First-principles data

crystal; theory; remark; result
a-Si0.66Al0.26Ba0.08O1.01N0.52; r2SCAN+rVV10; "a learned potential made the glass; this method failed its lab check; its conductivities tend to be low"; 600 K thermal conductivity by the Allen-Feldman (AF) method 1.18 W/m·K
amorphous Si26Ge5Se56S13; r2SCAN+rVV10; "a learned potential made the glass; this method failed its lab check; its conductivities tend to be low"; "100 K thermal conductivity by the Allen-Feldman (AF) method 0.131 W/m·K; 150 K thermal conductivity by the Allen-Feldman (AF) method 0.143 W/m·K; 200 K thermal conductivity by the Allen-Feldman (AF) method 0.150 W/m·K; 250 K thermal conductivity by the Allen-Feldman (AF) method 0.154 W/m·K; 400 K thermal conductivity by the Allen-Feldman (AF) method 0.160 W/m·K; 500 K thermal conductivity by the Allen-Feldman (AF) method 0.162 W/m·K"
amorphous Ga39Ta33Hf28 oxide; r2SCAN+rVV10; "a learned potential made the glass; this method failed its lab check; its conductivities tend to be low"; "100 K thermal conductivity by the Allen-Feldman (AF) method 0.384 W/m·K; 150 K thermal conductivity by the Allen-Feldman (AF) method 0.515 W/m·K; 200 K thermal conductivity by the Allen-Feldman (AF) method 0.612 W/m·K; 250 K thermal conductivity by the Allen-Feldman (AF) method 0.683 W/m·K; 400 K thermal conductivity by the Allen-Feldman (AF) method 0.803 W/m·K; 500 K thermal conductivity by the Allen-Feldman (AF) method 0.843 W/m·K"
a-(La2O3)0.852(HfO2)0.148; r2SCAN+rVV10; "a learned potential made the glass; this method failed its lab check; its conductivities tend to be low"; 600 K thermal conductivity by the Allen-Feldman (AF) method 0.803 W/m·K
amorphous Si77Y18B5 oxide; r2SCAN+rVV10; "a learned potential made the glass; this method failed its lab check; its conductivities tend to be low"; "100 K thermal conductivity by the Allen-Feldman (AF) method 0.391 W/m·K; 150 K thermal conductivity by the Allen-Feldman (AF) method 0.528 W/m·K; 200 K thermal conductivity by the Allen-Feldman (AF) method 0.625 W/m·K; 250 K thermal conductivity by the Allen-Feldman (AF) method 0.695 W/m·K; 400 K thermal conductivity by the Allen-Feldman (AF) method 0.825 W/m·K; 500 K thermal conductivity by the Allen-Feldman (AF) method 0.873 W/m·K"
amorphous Si51Ca49 oxide; r2SCAN+rVV10; "a learned potential made the glass; this method failed its lab check; its conductivities tend to be low"; "100 K thermal conductivity by the Allen-Feldman (AF) method 0.460 W/m·K; 150 K thermal conductivity by the Allen-Feldman (AF) method 0.614 W/m·K; 200 K thermal conductivity by the Allen-Feldman (AF) method 0.710 W/m·K; 250 K thermal conductivity by the Allen-Feldman (AF) method 0.774 W/m·K; 400 K thermal conductivity by the Allen-Feldman (AF) method 0.880 W/m·K; 500 K thermal conductivity by the Allen-Feldman (AF) method 0.916 W/m·K"
a-(ZnO)0.625(SnO2)0.239(Ga2O3)0.074(Al2O3)0.062; r2SCAN+rVV10; "a learned potential made the glass; this method failed its lab check; its conductivities tend to be low"; 600 K thermal conductivity by the Allen-Feldman (AF) method 0.900 W/m·K
a-C54B26Si11N9 (density 2.165 g/cm³); r2SCAN+rVV10; "a learned potential made the glass; this method failed its lab check; its conductivities tend to be low"; "100 K thermal conductivity by the Allen-Feldman (AF) method 0.434 W/m·K; 150 K thermal conductivity by the Allen-Feldman (AF) method 0.727 W/m·K; 200 K thermal conductivity by the Allen-Feldman (AF) method 0.979 W/m·K; 250 K thermal conductivity by the Allen-Feldman (AF) method 1.18 W/m·K; 400 K thermal conductivity by the Allen-Feldman (AF) method 1.56 W/m·K; 500 K thermal conductivity by the Allen-Feldman (AF) method 1.70 W/m·K"
amorphous Sb42Se58; r2SCAN+rVV10; "a learned potential made the glass; this method failed its lab check; its conductivities tend to be low"; 600 K thermal conductivity by the Allen-Feldman (AF) method 0.182 W/m·K
a-(ZnO)0.702(SiO2)0.234(Ga2O3)0.064; r2SCAN+rVV10; "a learned potential made the glass; this method failed its lab check; its conductivities tend to be low"; 600 K thermal conductivity by the Allen-Feldman (AF) method 0.763 W/m·K
a-(Al2O3)0.77(TiO2)0.23; r2SCAN+rVV10; "a learned potential made the glass; this method failed its lab check; its conductivities tend to be low"; 600 K thermal conductivity by the Allen-Feldman (AF) method 1.83 W/m·K
a-C62H21Si17 (density 2.788 g/cm³); r2SCAN+rVV10; "a learned potential made the glass; the glass is under strong stress; this method failed its lab check; its conductivities tend to be low"; "100 K thermal conductivity by the Allen-Feldman (AF) method 0.406 W/m·K; 150 K thermal conductivity by the Allen-Feldman (AF) method 0.672 W/m·K; 200 K thermal conductivity by the Allen-Feldman (AF) method 0.895 W/m·K; 250 K thermal conductivity by the Allen-Feldman (AF) method 1.07 W/m·K; 400 K thermal conductivity by the Allen-Feldman (AF) method 1.42 W/m·K; 500 K thermal conductivity by the Allen-Feldman (AF) method 1.54 W/m·K"
a-B55C33N12 (at.%, density 3.109 g/cm³); r2SCAN+rVV10; "a learned potential made the glass; the glass is under strong stress; this method failed its lab check; its conductivities tend to be low"; "100 K thermal conductivity by the Allen-Feldman (AF) method 0.477 W/m·K; 150 K thermal conductivity by the Allen-Feldman (AF) method 0.938 W/m·K; 200 K thermal conductivity by the Allen-Feldman (AF) method 1.40 W/m·K; 250 K thermal conductivity by the Allen-Feldman (AF) method 1.81 W/m·K; 400 K thermal conductivity by the Allen-Feldman (AF) method 2.65 W/m·K; 500 K thermal conductivity by the Allen-Feldman (AF) method 2.96 W/m·K"
a-(ZnO)0.791(In2O3)0.07(WO3)0.139; r2SCAN+rVV10; "a learned potential made the glass; this method failed its lab check; its conductivities tend to be low"; "100 K thermal conductivity by the Allen-Feldman (AF) method 0.409 W/m·K; 150 K thermal conductivity by the Allen-Feldman (AF) method 0.522 W/m·K; 200 K thermal conductivity by the Allen-Feldman (AF) method 0.597 W/m·K; 250 K thermal conductivity by the Allen-Feldman (AF) method 0.648 W/m·K; 400 K thermal conductivity by the Allen-Feldman (AF) method 0.725 W/m·K; 500 K thermal conductivity by the Allen-Feldman (AF) method 0.748 W/m·K"
a-Zr0.61Al0.39O0.83N0.65; r2SCAN+rVV10; "a learned potential made the glass; this method failed its lab check; its conductivities tend to be low"; "100 K thermal conductivity by the Allen-Feldman (AF) method 0.456 W/m·K; 150 K thermal conductivity by the Allen-Feldman (AF) method 0.657 W/m·K; 200 K thermal conductivity by the Allen-Feldman (AF) method 0.807 W/m·K; 250 K thermal conductivity by the Allen-Feldman (AF) method 0.916 W/m·K; 400 K thermal conductivity by the Allen-Feldman (AF) method 1.10 W/m·K; 500 K thermal conductivity by the Allen-Feldman (AF) method 1.15 W/m·K"
a-Zr0.9Al0.1O1.3N0.43; r2SCAN+rVV10; "a learned potential made the glass; this method failed its lab check; its conductivities tend to be low"; "100 K thermal conductivity by the Allen-Feldman (AF) method 0.492 W/m·K; 150 K thermal conductivity by the Allen-Feldman (AF) method 0.703 W/m·K; 200 K thermal conductivity by the Allen-Feldman (AF) method 0.853 W/m·K; 250 K thermal conductivity by the Allen-Feldman (AF) method 0.958 W/m·K; 400 K thermal conductivity by the Allen-Feldman (AF) method 1.12 W/m·K; 500 K thermal conductivity by the Allen-Feldman (AF) method 1.17 W/m·K"